MACE-MPA-0 (machine-learned potential) run on BaMgS2 (space group R-3m, no. 166) finished: bulk modulus B0 = 53 GPa